First-principles data

| compound | space group | case | theory | remark | result |
|---|---|---|---|---|---|
| trigonal hafnium molybdate | P-31c | antisite Mo on the Hf sublattice (Mo_{Hf}), 2b lattice site, (x, y, z) = (0, 0, 0), growth limit where this defect forms most easily | r²SCAN+rVV10 with HSE06 band edges | - | E_f(q = +2, EF = E_VBM) -4.34 eV; E_f(q = +1, EF = E_VBM) -2.00 eV; E_f(q = 0, EF = E_VBM) 0.88 eV; E_f(q = -1, EF = E_VBM) 4.46 eV |
| strontium metavanadate | C2/m | Si dopant on a vanadium site (Si_{V}), growth conditions giving the lowest defect formation energy | r²SCAN with HSE06 band edges | The perfect crystal gains by a distortion that a defect or a carrier set off in another calculation, so it is probably unstable at 0 K, and these numbers are for the undistorted form | E_f(q = +2, EF = E_VBM) -0.16 eV; E_f(q = 0, EF = E_VBM) 2.56 eV; E_f(q = -1, EF = E_VBM) 3.95 eV |
| corundum-type gallium(III) oxide | - | Al dopant on a Ga site (Al_{Ga}), growth conditions giving the lowest defect formation energy | r²SCAN with HSE06 band edges | - | E_f(q = +2, EF = E_VBM) -0.67 eV; E_f(q = +1, EF = E_VBM) -0.64 eV; E_f(q = 0, EF = E_VBM) 0.11 eV |
| scandium niobate | Pnc2 | antisite Sc on the Nb sublattice (Sc_{Nb}), growth conditions giving the lowest defect formation energy | r²SCAN with HSE06 band edges | - | E_f(q = -1, EF = E_VBM) 4.55 eV; E_f(q = -2, EF = E_VBM) 5.89 eV |